Computed values

compound	space group	case	functional	E_vac − E_F [eV]
Nb2CrB2	P4/mbm	(110) slab, terminated by a half-occupied layer of Nb over B	r²SCAN	3.5
Mg6In5Sn	Immm	(011) slab, terminated by Mg over Sn	r²SCAN	3.7
Cu2ZrIn	Fm-3m	(110) surface, ending in Cu2ZrIn over Cu2ZrIn	r²SCAN	4.5
Y4Ge3	I-43d	(100) slab, terminated by 2 Y over 2 Ge	r²SCAN	3.1
Cs5Cd2Tl11	Amm2	(010) slab, terminated by 2 Cs over 2 Tl	r²SCAN	2.0
Fe6Si	R-3m	(0001) surface, ending in Fe over Fe, Fe, Fe and Fe	r²SCAN	3.6
Nb3VSe6	P6322	(10-10) slab, terminated by Nb2VSe4 over Nb2VSe4	r²SCAN	4.4
In3Sn	P4/mmm	(001) slab, terminated by InSn over 2 In	r²SCAN	4.1
Fe5Si3	Im-3m	(110) slab, terminated by Fe3Si over Fe2Si2	r²SCAN	4.8
PtSi3P2	P1	(014) slab, terminated by PtSi2.5P1.5 (out of PtSi3P2) over PtSi3P2	r²SCAN	4.6
Bi2Se	P-3m1	(01-12) slab, terminated by Se over Bi	r2SCAN+rVV10	4.2
Pt2B	Pnnm	(110) slab, terminated by Pt over Pt and 2 B	r²SCAN	5.0
MnFeB2	Amm2	(001) slab, terminated by Fe over B	r²SCAN	4.5
LaNiCuAl	R3m	(10-11) slab, terminated by Al over Ni	r²SCAN	4.2
β-RuP4	P-1	(11-2) surface, ending in P over P, 2 P, P, P and 3 Ru	r²SCAN	5.1
SrAl2H2	P-3m1	(01-11) surface, ending in H over Al	r²SCAN	3.7
Nb7S8	P3m1	(0001) slab, terminated by 3 S over 4 Nb	r²SCAN	5.3
Ru2HfSi	Fm-3m	(100) slab, terminated by a half-occupied layer of Ru over HfSi	r²SCAN	3.4
ScPdPtGa	F-43m	(111) slab, terminated by a half-occupied layer of Pd over Ga	r²SCAN	4.5
TaSe5	Cmcm	(021) slab, terminated by Se over Se and Se	r2SCAN+rVV10	4.7
Hf2SnC MAX phase	P63/mmc	(10-10) surface, ending in Sn (out of Hf2Sn) over 2 Hf (out of Hf2Sn) and 2 C	r²SCAN	3.8
TbV4Fe8	I4/mmm	(101) slab, terminated by Fe over TbV2Fe2	r²SCAN	4.0
V7Ga	I4/mmm	(001) slab, terminated by 2 V over 2 V and 2 V	r²SCAN	3.9
Ga4NbO8	C2/m	(20-1) surface, ending in O over Ga	r²SCAN	5.3